Simulation summary

r²SCAN+rVV10 run on La2SnSe (Cmcm) finished: bulk modulus B = 66 GPa
DFT-r2SCAN run on Ba2Pd5P (I4mm, No. 107) finished: bulk modulus B = 84 GPa